Simulation summary

Nb2 P1 Te2 in R-3m was studied in r²SCAN+rVV10, where its shear modulus equals 22.5 GPa, its Young's modulus equals 58.1 GPa, its Poisson ratio equals 0.29, its density equals 6.77 g/cm³, its hydrostatic bulk modulus equals 38.8 GPa and its universal anisotropy index equals 5.0.

Mo2 Ta1 Ti1 in P4/mmm was studied in r²SCAN, where its shear modulus equals 31.9 GPa, its Young's modulus equals 91.0 GPa, its Poisson ratio equals 0.43, its density equals 10.8 g/cm³, its hydrostatic bulk modulus equals 209 GPa and its universal anisotropy index equals 1.4.

Y6AgGa2 in Immm was studied in r²SCAN, where its shear modulus equals 36.0 GPa, its Young's modulus equals 89.0 GPa, its Poisson ratio equals 0.23, its density equals 5.31 g/cm³, its hydrostatic bulk modulus equals 55.8 GPa and its universal anisotropy index equals 0.17.

C16H16CaO5S in Cmc21 was studied in r²SCAN+rVV10, where its shear modulus equals 4.9 GPa, its Young's modulus equals 13.1 GPa, its Poisson ratio equals 0.33, its density equals 1.51 g/cm³, its hydrostatic bulk modulus equals 12.1 GPa and its universal anisotropy index equals 2.0.